{"compound": "SiO2", "space_group": "Cc", "method": "DFT-LDA", "theoretical bandgap [eV]": 6.78, "lab value": "SiO2 (quartz, P3121): band gap 9.3 eV (single crystal, 298 K, indirect)"}